Q: What does r2SCAN give for SrAl₂Si₂ (No. 62)?
A: The mean Bader basin volume (Sr) is 19.9 Å³, the mean Bader basin volume (Al) is 9.0 Å³ and the mean Bader basin volume (Si) is 36.7 Å³.

Task: estimate the r2SCAN+rVV10 result for KGdZnS₃ (No. 63).
Answer: electron mass (along a) 0.97 m_e, electron mass (along c) 2.0 m_e and electron mass (along b) 2.2 m_e

Task: estimate the r2SCAN+rVV10 result for KTlTeSe₄ (No. 8).
Answer: volume 29.4 Å³ per atom

Task: estimate the r2SCAN result for Pd₈CuIn₂ (No. 12).
Answer: mean Bader charge (Pd) -0.23 e, mean Bader charge (Cu) 0.27 e and mean Bader charge (In) 0.80 e

Task: estimate the r2SCAN result for La₈CuGe₅ (No. 82).
Answer: formation energy -0.79 eV per atom

Q: What does r2SCAN with spin–orbit coupling give for Rb2BaCr2O8 (R-3m)?
A: The r2SCAN gap with the coupling is 3.31 eV.

Q: What does r2SCAN+rVV10 give for La₄Ir₂Br (No. 166)?
A: The interband ε2 (0.5 eV) is 35, the interband ε2 (0.75 eV) is 23, the interband ε2 (1 eV) is 30, the interband ε2 (1.25 eV) is 25, the interband ε2 (1.5 eV) is 17 and the interband ε2 (2 eV) is 6.3.

Task: estimate the r2SCAN+U shifted to the HSE06 gap result for KLuFeO₃ (No. 63).
Answer: calculated onset above band gap 0.62 eV, onset of direct absorption at 10 per μm 4.57 eV, direct absorption at 589 nm 0.00 per μm and efficiency of an ideal solar cell 0.5 μm thick by direct absorption 4.8 %

Q: What does r2SCAN give for Y₂Rh₂Cu₁₅ (No. 166)?
A: The width of hyperbolic range is 0.00 eV and the mean interband ε2 from 800 to 2500 nm is 56.

Q: What does r2SCAN give for MgPd₂Ga₂ (No. 15)?
A: The calculated band gap is 0.00 eV.

Task: estimate the r2SCAN+rVV10 result for La₄PSeS₂ (No. 10).
Answer: absorption of a small sphere in water (400 to 700 nm) 16 μm²/μm³ and absorption of a small sphere in water (700 to 1350 nm) 31 μm²/μm³

Q: What does r2SCAN give for Li₃AuSe₂ (No. 72)?
A: The formation energy is -1.09 eV per atom.